Calculated properties

Crystal & System & Method & Hirshfeld spin population on the terminal H atom bonded to the central Mo & Hirshfeld spin on the bound CO \\
\hline
gaseous MoCpH(CO)⁺ & doublet, cation of: carbonyl(cyclopentadienyl)hydridomolybdenum & ωB97X-D3(BJ) & 0.00 & 0.12 \\